Computed values

At the r²SCAN ΔSCF level, the H(i)-Cl(O) associate in cuprite cuprous oxide (charge 0, atom: Cl with 5 Cu at 2.19 to 2.77 Å, part of the defect) (remark: such values missed their lab check, which had only other elements) shows a Cl 2p XPS chemical shift vs. Cl on the O site (q = +1) of -3.24 eV, an initial-state contribution to the Cl 2p core-level shift relative to substitutional Cl on the O site in charge state +1 of -3.17 eV and a final-state contribution to the Cl 2p core-level shift relative to Cl on the O site in charge state +1 of -0.07 eV.
According to DD-RSH-CAM, Nb on Al's site in InAl3As4 (P-43m) (an ordered alloy) (remark: a charge may not be stable) has a most positive stable charge state of 2 e.
According to r²SCAN+rVV10//rev-vdW-DF2, atomic O adsorbed on Al/Co-terminated CoAl(110) precovered with 13.2 O per nm² (cell cross-section 0.91 nm^2) (remark: the same calculation in rev-vdW-DF2 missed its lab check on clean surfaces; the surface itself rearranges; the energy of spin polarization is rev-vdW-DF2's; the layer rearranges into a higher form than its reference, and a lower one may exist; an adsorbed state may be short-lived; may include a further rebuilding of the surface; the slab's lower magnetic state isn't used) has a formation energy (reference species: H2O(g), H2(g)) of -0.17 eV.
According to r²SCAN molecular dynamics, a struck B lattice atom in boron nitride (hexagonal BN structure, atom with 3 N neighbours, 192 atoms at 0 K, lattice from r2SCAN+rVV10, recoil direction [0.37 -1 0.63 0.62] (58° from a bond), passing 0.6 Å from the N atom 4.1 Å along the path) has a peak kinetic energy of the most energetic secondary recoil for a primary recoil of 11.9 eV of 1.3 eV, a peak kinetic energy of the most energetic secondary recoil for a primary recoil of 14.3 eV of 1.5 eV, a peak kinetic energy of the most energetic secondary recoil for a primary recoil of 17.2 eV of 1.6 eV, a peak kinetic energy of the most energetic secondary recoil for a primary recoil of 18.8 eV of 1.5 eV, a peak kinetic energy of the most energetic secondary recoil for a primary recoil of 20.6 eV of 2.2 eV and a peak kinetic energy of the most energetic secondary recoil for a primary recoil of 22.6 eV of 2.5 eV.
At the DFT-r2SCAN level, a Ga atom (bonded to 6 O; 2.66 Å from the defect) at interstitial H (charge -1; as a hydroxyl; nearest metals Ga at 2.4 Å, Ga at 2.7 Å, In at 2.7 Å, Ga at 2.8 Å and In at 3.2 Å) in amorphous In-Ga mixed oxide with a molar In-to-Ga ratio of 1:5 (remark: not checked against measurements; a learned potential made the glass; it may ionize in a larger cell; metals trap two of the electrons, and in HSE06 such forms are almost never as stable as charge +1; without the cell's charged background, about 0.2 eV higher per unit of positive charge; with the core hole its sign may differ) shows an initial-state gallium 1s core-electron binding energy minus its mean value in the film without defects of -0.25 eV and a Ga 1s binding energy shift without final-state effects, relative to the same atom in the absence of the defect of 0.02 eV.
At the LAK on r²SCAN geometries level, an O atom (bonded to 3 In and 1 Zn; 3.60 Å from the defect) at an O vacancy (charge +2; the missing O was bonded to 4 In; nearest metals In at 2.2 Å, In at 2.3 Å, In at 2.4 Å, In at 2.8 Å and Zn at 3.2 Å) in amorphous In-Zn mixed oxide with a molar In-to-Zn ratio of 1:1 (remark: such values missed their lab check; a learned potential made the glass) shows a ¹⁷O quadrupolar coupling constant C_Q of 2.22 MHz.
According to LAK on r²SCAN geometries, a Ga atom (bonded to 4 O; 2.91 Å from the defect) at an O vacancy holding one H (charge -1; as H on metal; the missing O was bonded to 2 In and 1 Ga; nearest metals In at 2.0 Å, Ga at 2.2 Å, In at 2.3 Å, In at 3.4 Å and Ga at 3.6 Å) in amorphous In-Ga-Zn-O (In:Ga:Zn = 3:1:1) (remark: such values missed their lab check; a learned potential made the glass; metals trap two of the electrons, and in HSE06 such forms are almost never as stable as charge +1) has a ⁷¹Ga quadrupolar coupling constant C_Q of -14.2 MHz.
At the DFT-PBEsol level, Au on Ta's site at the 1/2⟨111⟩ screw dislocation in Ta (Im-3m) (Burgers vector 1/2⟨111⟩, line along ⟨111⟩, one defect per 8.5 Å of line) (remark: the same calculation in r2SCAN missed its lab check; only the best place tried, as it's hardly bound or is repelled) shows a dislocation binding energy Eb (Eb > 0 means attraction) of -0.10 eV.
According to BEEF-vdW on rev-vdW-DF2 geometries, an ordered monolayer of the alkyne C6H10 (R-C≡CH → RCC* + ½ H2, R = butyl) on (111) face of bare aluminum (grafting density 4.84 molecules/nm², 1 per simulation cell) (remark: this kind of calculation missed its lab check; such changes were mostly too negative; a thicker slab binds a little more weakly) has a coating-induced work function change of -1.33 eV.
According to DFT-r2SCAN, the P(In)-O(P) associate in indium phosphide (charge +1, C3v symmetry, atom: the defect's O, with 3 In as neighbours) (remark: further local modes may be missing) has an on-site force constant along the stiffest axis (all other atoms fixed) of 10.4 eV/Å², a self-force constant along the middle principal axis with the rest of the lattice frozen of 10.4 eV/Å² and an on-site force constant along the softest direction (all other atoms fixed) of 2.71 eV/Å².
At the RPBE//rev-vdW-DF2 level, SiHCl3 on the PF3-modified Mo3Si(110) slab (silicon termination, initial PF3 surface density 3.7 per nm²) (cell cross-section 1.35 nm^2) (remark: the same calculation in rev-vdW-DF2 missed its lab check on clean surfaces) shows a chemisorption or physisorption energy (negative if bound) of 0.54 eV.
At the r²SCAN on PBEsol geometries level, randomly placed Ta atoms on Al sites in CuAl2 (I4/mcm) (2.9 per 100 lattice sites, or 4% of the Al sites) shows an approximate Cu share of the projected DOS at the Fermi level of 46 %, an approximate Al share of the projected DOS at the Fermi level of 35 % and an approximate Ta share of the projected DOS at the Fermi level of 19 %.
At the r²SCAN+rVV10 level, free-standing wz-AlN(10-10) (bulk space group P6_3mc, thickness of 6 cation layers) (dopants in the second cation layer: 1 La for Al in a bare 3×2 cell of 92 Å²) (remark: not checked against measurements) shows a mean effective coordination number (ECoN) of La of 3.9, an average La bond length of 2.359 Å, an average Bader charge of La of 1.81 e and an average change in the vectors between bonded atoms far from any dopant of 0.00 Å.
At the r²SCAN+rVV10 level, the reaction Ge-Se + NH3 → Ge-NH2 + H-Se of one molecule with one Ge-Se bond in vitreous GeSe (one 2.4 Å bond taken as typical, in a 98° Ge–Se–Ge linkage with 4 Se on the attacked Ge and 2 Ge on the leaving-group Se, reactant state with the molecule nearby) (remark: a learned potential made the glass; other bonds change too) shows a net Bader charge of the germanium atom under attack of 0.94 e, a partial charge (Bader) on the leaving Se of -0.59 e, a Bader effective charge of the N atom originating from the molecule of -1.30 e and an atoms-in-molecules (AIM) net charge of the transferred hydrogen of 0.46 e.
According to optB88-vdW//rev-vdW-DF2, the reaction Si3H8* → SiH3SiH2* + SiH3* on Ru/Si-terminated CsCl-type RuSi(110) precovered with 6.2 CO per nm² (0.97 nm² cell) (remark: the same calculation in rev-vdW-DF2 missed its lab check on clean surfaces' barriers; the barrier may be too high, as the path starts above the reactants' lowest state; the saddle has no imaginary mode on a rigid slab; the surface itself rearranges; the clean surface was searched harder than the layer) has a change in apparent activation energy relative to the clean surface, both measured from the gas phase of 2.33 eV.
At the ωB97M-V/SMD//B3LYP-D4 level, the second intermediate in the aqueous cleavage of the Si-Si bond of Si(OH)2-Si on an edge of a ten-atom cage cut from silicon and capped with H, as on a (100) face (a cluster model of silicon) by NH2O⁻ (3 further explicit waters, etchant at 1 mol/L, associative path; at this point: with the bond broken and a new group on the center) shows a central Si atomic charge (IAO) of 1.56 e and a net atomic charge of the leaving Si from IAO population analysis of -0.40 e.
According to PBE0-D3(BJ)/SMD//B3LYP-D4, the aqueous oxidation of the Si-Si bond of SiF3-SiH3 (a cluster model of silicon) by H2SO5 (3 further explicit waters, etchant at 1 mol/L, its parts already together, multistep oxidation) (remark: this method missed its lab check; the change with temperature is unreliable) has a log10 of the Eyring rate constant per bond (s⁻¹) at 80 °C and 1 M preassociated etchant of 2.1 and a log10 of the Eyring rate constant per bond (s⁻¹) at 130 °C and 1 M preassociated etchant of 2.2.
At the RPBE//rev-vdW-DF2 level, SiHI2 adsorbed on Si-terminated tetragonal MoSi2(112) precovered with 14.5 F per nm² (1.24 nm² cell) (remark: the same calculation in rev-vdW-DF2 missed its lab check on clean surfaces; the surface itself rearranges; the layer rearranges into a higher form than its reference, and a lower one may exist; an adsorbed state may be short-lived; the layer has a lower arrangement that the search missed; may include a further rebuilding of the surface) shows a formation energy (gas-phase references: HI, SiH4, H2) of 0.04 eV and a change in adsorbate binding energy from the clean surface (positive = weakened, negative = strengthened) of 1.80 eV.
According to r²SCAN+rVV10, a 5-layer stack of InSe in AbbA BccB CaaC AbbA CaaC stacking (stacking notation starts at the bottom, capitals mark anions) (remark: not checked against measurements) has a difference in mean electrostatic potential at the atomic sites (layer 5 minus layer 4, counted from the bottom) of -12.3 mV and an interlayer electron transfer from layer 4 up to layer 5 of -0.23 ×10¹² cm⁻².
At the ωB97M-V//ωB97X-D3(BJ) level, the gas-phase dissociation Mo(CO)4(py)⁺ → Mo(CO)3(py)⁺ + CO (py: pyridine) (remark: not checked against measurements; far from the other functionals) shows an energy change on dissociation at 0 K of 1.26 eV.
According to LAK on r²SCAN geometries, an O atom (bonded to 2 Ga; 3.90 Å from the defect) at an O vacancy (charge +2; the missing O was bonded to 1 In and 2 Ga; nearest metals Ga at 2.0 Å, Ga at 2.1 Å, In at 2.2 Å, Ga at 3.3 Å and Ga at 3.5 Å) in amorphous In-Ga mixed oxide with a molar In-to-Ga ratio of 1:2 (remark: such values missed their lab check; a learned potential made the glass) has a ¹⁷O quadrupolar coupling constant C_Q of 4.26 MHz.
At the DFT-r2SCAN level, an O atom (bonded to 1 In and 2 Zn; 3.95 Å from the defect) at an O vacancy holding two H (charge 0; as one H on metal and a hydroxyl; the missing O was bonded to 2 In and 1 Ga; nearest metals Ga at 1.9 Å, In at 2.3 Å, In at 2.5 Å, Zn at 3.2 Å and Zn at 3.8 Å) in amorphous In-Ga-Zn-O (In:Ga:Zn = 5:1:6) (remark: not checked against measurements; a learned potential made the glass; it may ionize in a larger cell; with the core hole its sign may differ) shows an initial-state oxygen 1s core-electron binding energy minus its mean value in the film without defects of -0.25 eV and an O 1s binding energy shift without final-state effects, relative to the same atom in the absence of the defect of -0.11 eV.
According to DFT-r2SCAN, Li(Al) in platinum dialuminide (Fm-3m, cubic) (chemical-potential range limited by precipitation of the pure elements or by vacancies forming spontaneously, without other compounds as competing phases) (remark: not checked against measurements) has a dissolution energy of Li from bulk Li (Pt-rich) of -0.56 eV and a dissolution energy of Li from bulk Li (Al-rich) of 0.89 eV.
At the harmonic transition-state theory on optB88-vdW//rev-vdW-DF2 level, the reaction Ni(EtCp)2* + H* → Ni(EtCp)* + EtCpH* on Al-terminated NiAl(100) (EtCpH: 1-ethylcyclopentadiene) (remark: the same calculation in rev-vdW-DF2 missed its lab check on barriers; the path may rise further; only an estimate, as no saddle converged) shows a log10 k_fwd (s⁻¹ per site, unit coverages) at 200 °C of 1.3, a log10 k_fwd (s⁻¹ per site, unit coverages) at 300 °C of 3.5, a log10 k_fwd (s⁻¹ per site, unit coverages) at 400 °C of 5.1 and a log10 kb (s⁻¹ per site, unit coverages) at 300 °C of -24.0.